| Formula | Symmetry | Case | Theory | Remark | Result |
|---|---|---|---|---|---|
| CsKHgPb | Ama2 | - | DFT (PBEsol) | - | V/N 41.9 Å3/atom |
| Zr2V3Cu | R-3m | - | r2SCAN meta-GGA | - | ρ 6.828 g cm⁻³; average nearest-neighbor distance 2.688 angstrom; unit-cell edge length a 5.046 angstrom; lattice constant c 13.19 angstrom; mean bond length between the Zr site and its 16 nearest neighbours 3.060 angstrom |
| Ga7N5P2 | I-4m2 | -2% uniaxial strain along [001] | r2SCAN meta-GGA | - | unit-cell edge length a 3.419 angstrom; lattice constant c 32.38 angstrom; ρ 5.440 g cm⁻³; average nearest-neighbor distance 2.033 angstrom; shortest P–neighbor distance in the first coordination shell 2.256 angstrom; longest P bond length in the first coordination shell 2.257 angstrom |
| MnPbTeO6 | P312 | - | DFT (PBEsol) | not the ground state | ΔEf -1.40 eV/atom |